Simulation summary

DFT (r2SCAN) predicts that a tantalum atom occupying a copper lattice site (TaCu) in θ-CuAl₂ (I4/mcm) (remark: not checked against measurements) has an Ω_rel of 15.0 Å^3, a strain derivative of the formation energy under tensile biaxial strain in the (001) plane of -120 meV/% and a strain derivative of the defect formation energy under uniaxial tension along [100] of -38 meV/%.

ωB97M-V/SMD//B3LYP-D4 gives the aqueous oxidation of the Si-Si bond of SiH3-SiH3 (a cluster model of silicon) by H2SO5 (3 further explicit waters, etchant at 1 mol/L, its parts already together, one-step oxidation) (remark: this method missed its lab check) a contribution of the gas-phase electronic energy to Δ‡G at T = 25 °C of 70.5 kJ mol⁻¹, a continuum solvation contribution to ΔG‡ at 25 °C of 23.7 kJ mol⁻¹, a ZPE correction to the activation free energy at 25 °C of -2.3 kJ mol⁻¹, a thermal enthalpy contribution to the Gibbs free energy of activation at 25 °C of 2.4 kJ mol⁻¹ and a −TΔ‡S (25 °C) of 41.8 kJ mol⁻¹.

HSE06 ΔSCF on HSE06+D3(BJ) geometries gives an O atom (bonded to 2 Hf at 1.92 to 1.97 Å with an angle of 136°; 6.6 Å into the amorphous HfO2 from the interface) in a stack of amorphous HfO₂ film on a monolayer of MoS₂ (remark: atoms' shifts narrowly missed their lab check; one small model of the interface) an O 1s chemical shift from the average binding energy in the bulk-like region of the amorphous HfO₂ of -0.54 eV.

rev-vdW-DF2 predicts that Ta(CH3O)5(NH3) adsorbed on N-terminated ε-TaN(10-11) has a minimum bond length from adsorbed-species tantalum to surface nitrogen of 2.20 Å, a shortest bond between an Ta atom of the adsorbate and an Ta atom of the surface of 3.00 Å, a minimum bond length from adsorbed-species oxygen to surface tantalum of 2.00 Å, a maximum Ta–O bond distance in the adsorbate of 2.40 Å, a maximum C–O bond distance in the adsorbate of 1.44 Å and a d_Ta–N of the adsorbed species of 2.34 Å.

PBE0-D3(BJ)//ωB97X-D3(BJ) predicts that ion-pair production in the gas phase (e + Co(CO)(NO)(N₂) → CO⁺ + Co(NO)(N₂)⁻ + e) (remark: not checked against measurements) has a thermodynamic energy threshold E_thr at 0 K of 14.16 eV.

ωB97M(2)//PBE0-D3(BJ) gives the gas-phase reaction SiMeCl3 + HF → SiMeFCl2 + HCl a reaction enthalpy at 298 K of -50.0 kJ mol⁻¹.

hybrid DFT (HSE06) predicts that Mn migration by the interstitial mechanism in monoclinic HfO2 (P21/c) (path: the lowest for long-range travel along one line, charge +2) (remark: a change of spin could lower the barrier; the supercell may bias an open shell's anisotropy; not checked against measurements) has a dE_m/dε for in-plane biaxial strain, (001) plane (ε > 0 in tension) of -7 meV/% and a slope of the hopping barrier versus tensile strain for uniaxial loading along [100] of -36 meV/%.

HSE06 (partly with r2SCAN force constants) + T-matrix and Boltzmann transport gives As on In's site in ZnInGaO4 (R3m) (ordered model, charge +2, no free-carrier scattering, 1e20 defects/cm³, 300 K, relaxation-time approximation) (remark: the same calculation in r2SCAN missed its lab check on dopants that give free carriers; the defect's scattering is probably a little low; the real, disordered material conducts heat much less well) a phonon frequency at 50% cumulative lattice thermal conductivity of 1.6 THz and a phonon mean free path at 50% cumulative thermal conductivity of 230 nm.